First-principles data

Formula	Space group	System	Theory	Ionization energy [eV]
rhombohedral Al4C3	R-3m	(11-20) surface, 6.7 Å film	DFT-PBEsol	4.79
Ga2Ge2O7	C2/c	(001) surface, 9.3 Å film	DFT (LDA)	7.62